Calculations on an In atom (bonded to 6 O; 3.89 Å from the defect) at an O vacancy (charge +2; the missing O was bonded to 1 In and 3 Zn; nearest metals In at 1.9 Å, Zn at 2.2 Å, Zn at 2.6 Å, Zn at 3.0 Å and Zn at 3.3 Å) in indium zinc oxide (amorphous, 1 In per 1 Zn) with LAK on r2SCAN geometries (remark: such values missed their lab check, which had only other elements; a learned potential made the glass; includes a lasting rearrangement of the glass) yield a ¹¹⁵In NMR quadrupolar coupling parameter C_Q of 285 MHz.
Calculations on an In atom (bonded to 6 O at 2.06 to 2.46 Å) in amorphous 10:1:1 indium-gallium-zinc oxide (undefected host, quenched structure no. 7) with HSE06 on r2SCAN geometries (remark: such values missed their lab check, which had only other elements; a learned potential made the glass) yield a ¹¹⁵In NMR quadrupolar coupling parameter C_Q of -311 MHz.